Calculated properties

| formula | symmetry | case | theory | remark | ω_max(Γ) [cm⁻¹] |
|---|---|---|---|---|---|
| orthorhombic Br₃CsPb | Pnma, orthorhombic | uniaxial strain ε = -1.2% along [100] | DFT (r2SCAN) | without LO-TO splitting | 148 |
| Al₃As₂InN₂ | P3m1, trigonal | - | DFT-PBEsol | without LO-TO splitting | 672 |